{"compound": "RhPdAs", "space_group": "P4/nmm, #129", "method": "DFT (r2SCAN)", "density of electronic states g(E) within roughly 0.2 eV on either side of the Fermi level [states/eV per atom]": 0.144}
{"compound": "Sr2TeCl2", "space_group": "R-3m, #166", "method": "HSE06+D3", "bulk modulus [GPa]": 17}
{"compound": "CBrN", "space_group": "Pmmn, #59", "method": "rev-vdW-DF2", "remark": "doubtful", "reciprocal of the direction-averaged inverse hole effective mass [m₀]": 1.669}
{"compound": "NbRuIrCu", "space_group": "Pmmm, #47", "system": "+2.4% equibiaxial strain in (001)", "method": "optB88-vdW", "average volume per atom [Å³ per atom]": 14.9}
{"compound": "KNp2S6", "space_group": "Immm, #71", "method": "PBEsol+SOC", "density of electronic states g(E) within roughly 0.2 eV on either side of the Fermi level [states/eV per atom]": 1.217, "maximum spin magnetic moment on a single atom [μ_B]": 3.082, "max. abs. orbital moment on a single atom [μ_B]": 2.347}
{"compound": "La4PdO7", "space_group": "C2/m, #12", "system": "+1% axial strain in the [001] direction", "method": "PET-OMAD-S (machine-learned potential)", "strain energy E_s [meV atom⁻¹]": 0.508, "uniaxial stress σ (positive in tension) [GPa]": 0.602}
{"compound": "Mg2Gd3In", "space_group": "Cmmm", "method": "DFT (PBEsol)", "net spin moment [Bohr magnetons per atom]": 3.74}
{"compound": "CdGa2GeAs4", "space_group": "I-42m, #121", "method": "DFT (PBEsol)", "bulk modulus [GPa]": 65}